First-principles data

formula & symmetry & observed & method & remark & formation energy [eV/atom] \\
\hline
1T-ZrS2 & P-3m1 & formation enthalpy = -135.3 kcal/mol (298 K) & B3LYP & it relaxed far from the starting structure & -1.82 \\
γ-CuBr & F-43m & formation enthalpy = -25 kcal/mol, or -0.542 eV/atom (298 K) & B3LYP & - & -0.56 \\
rubidium hexafluorozirconate & P$\bar{3}$m1 & - & optB88-vdW & - & -3.63 \\
Re$_2$C & P6$_3$/mmc & - & HSE & - & -0.13 \\
Cu$_4$O$_3$ & I4$_1$/amd & - & rVV10 & - & -0.64 \\
sodium bromate & P2$_1$3 & formation enthalpy = -334.09 kJ/mol (298 K) & r²SCAN+D4 & - & -0.64 \\
Pd(IO3)2 & Pbca & - & GGA-PBE & - & -0.27 \\
iron disilicide & Cmce & formation enthalpy = -19.4 kcal/mol (β-lebeauite, 298 K) & B3LYP & - & 0.06 \\
D03 Fe$_3$Ga & Fm$\bar{3}$m & - & GGA-PBE & - & -0.09 \\
NH6AsO4 & I-42d & formation enthalpy = -1052 kJ/mol (298 K) & revPBE & - & -0.77 \\
EuPd$_2$Si$_2$ & I4/mmm & - & r²SCAN & - & -0.85 \\
β-LiAl & Fd-3m & formation enthalpy = -48.1 kJ/mol (298 K) & rev-vdW-DF2 & - & -0.20 \\